zirconium disulphide (ZrS2), 2D slab, bilayer, 180° twist, S above subsurface S / hybrid DFT (HSE06) / EA: 5.2 eV
MoTe2, sheet, two layers, parallel, Te over Te / vdW-DF-cx / EA: 3.9 eV
indium(II) telluride (InTe), 2D slab / PBE+D3(BJ) / EA: 3.8 eV
SSeZr, 2D slab, bilayer, one layer rotated by 180°, Se directly above S / PBE+D3(BJ) (remark: doubtful) / EA: 5.2 eV
InGaSSe, sheet, two layers, parallel, Se over S / r²SCAN+D3(BJ) (remark: doubtful) / EA: 4.8 eV
InGaS2, sheet, two layers, parallel, S over In / PBE+D3(BJ) (remark: doubtful) / EA: 4.8 eV
HfSSe, 2D slab, bilayer, parallel stacking, S over Se / PBE0@PBE (remark: doubtful) / EA: 4.5 eV
cuprous iodide (CuI), 2D slab, 2L, θ = 180°, I atop I / PBEsol+D3(BJ)+SOC / EA: 2.9 eV